PtFeMnTi (No. 216), +2.25% equibiaxial strain in (001), other strain components zero; PBEsol+DMFT; largest persistent d-electron local moment in the paramagnet: 3.650 μB; maximum instantaneous local moment of a d shell: 3.787 μB
Mn4Sr2Si3Ge (No. 38), pressurized to 6 GPa; PBEsol+DMFT; largest persistent d-electron local moment in the paramagnet: 1.902 μB; maximum instantaneous local moment of a d shell: 2.591 μB
Cd5Ru6P (No. 71); PBEsol+DMFT; largest persistent d-electron local moment in the paramagnet: 0.456 μB; maximum instantaneous local moment of a d shell: 1.581 μB; quasiparticle mass enhancement: 1.397
CuBa2O2F2 (No. 139); PBEsol+DMFT; largest persistent d-electron local moment in the paramagnet: 0.782 μB; maximum instantaneous local moment of a d shell: 0.911 μB